Computed values

non-crystalline InGaZnO4 formed by cooling at 270 kelvin per picosecond, Zn atom (bonded to 4 O; 3.86 Å from the defect) at an O vacancy (charge 0; the missing O was bonded to 2 In and 1 Ga; nearest metals In at 1.0 Å, In at 2.2 Å, Ga at 2.9 Å, Ga at 3.4 Å and Zn at 3.7 Å) by HSE06 on r²SCAN geometries (remark: such values missed their lab check; a learned potential made the glass; the structure isn't a minimum in HSE06) => ⁶⁷Zn quadrupolar coupling constant C_Q -23.6 MHz